Calculated properties

HSE06+D3(BJ) predicts that neutral interstitial Sn in CaS5Sn2 (space group Pmmn, #59) (supercell size: 32 atoms, reference: pure elements) (remark: doubtful: it includes the strain energy of another functional's geometry) has a formation energy of 0.1 eV.
DFT-r2SCAN gives a (100) slab of Co2NiTa (roughly 9 angstroms thick) a mean density of states in a window of roughly ±0.2 eV centred on EF of 0.670 states/eV per atom, a spin polarization around the Fermi energy of -22.24 % and a largest local spin magnetic moment μ_spin of 1.984 Bohr magnetons.
DFT-HSE06 gives a substitutional Al impurity at the Sb site in Ga3Nb3Sb3Ti7 (space group P-62m, #189) (1 in every 6 substituted) a mean density of states in a window of roughly ±0.4 eV centred on EF of 0.555 states/eV per atom.
rVV10 gives a sheet of InSbTe2 (space group P21/m) (1 layer) a formation energy of -0.1 eV/atom.